{"formula": "PaZrCo", "sg": "Fddd", "case": "(100) surface plane, non-spin-polarized", "xc": "r2SCAN", "work function Φ [eV]": 3.6}
{"formula": "ThCu2Ge2", "sg": "I4/mmm", "case": "(116) surface plane", "xc": "r2SCAN", "work function Φ [eV]": 3.9}
{"formula": "In8Se", "sg": "I4/mmm", "case": "(301) surface plane", "xc": "r2SCAN", "work function Φ [eV]": 4.2}
{"formula": "A15 Mo3Sn", "sg": "Pm-3n", "case": "(211) surface", "xc": "r2SCAN+rVV10", "work function Φ [eV]": 4.4}
{"formula": "NiSbSe", "sg": "P213", "case": "(201) surface plane, non-spin-polarized", "xc": "r2SCAN", "work function Φ [eV]": 4.7}
{"formula": "Sr2Mg7", "sg": "R-3m", "case": "(10-11) surface", "xc": "r2SCAN", "work function Φ [eV]": 2.9}
{"formula": "Ag3Sn2Ge3P6", "sg": "I-43m", "case": "(100) surface plane", "xc": "r2SCAN", "work function Φ [eV]": 4.6}
{"formula": "LaNi3Ge2", "sg": "Imma", "case": "(121) surface, no spin", "xc": "r2SCAN", "work function Φ [eV]": 3.8}
{"formula": "ScSi", "sg": "Pnma", "case": "(211) surface", "xc": "r2SCAN", "work function Φ [eV]": 3.8}
{"formula": "FeWN2", "sg": "P63/mmc", "case": "(10-10) surface plane", "xc": "r2SCAN", "work function Φ [eV]": 4.9}
{"formula": "Ru3Rh", "sg": "P63/mmc", "case": "(0001) surface plane", "xc": "r2SCAN", "work function Φ [eV]": 5.0}
{"formula": "W7Mo5", "sg": "Cmmm", "case": "(201) surface plane", "xc": "r2SCAN", "work function Φ [eV]": 4.7}
{"formula": "Ba3LaO4", "sg": "C2/m", "case": "(11-1) surface", "xc": "r2SCAN", "work function Φ [eV]": 2.3}
{"formula": "Zr3ZnO", "sg": "Cmcm", "case": "(130) surface plane", "xc": "LDA", "work function Φ [eV]": 4.0}
{"formula": "V3Te", "sg": "Pm-3n", "case": "(221) surface", "xc": "r2SCAN", "work function Φ [eV]": 3.8}
{"formula": "Ba3Nb5O15", "sg": "P4/mbm", "case": "(110) surface", "xc": "r2SCAN", "work function Φ [eV]": 2.4}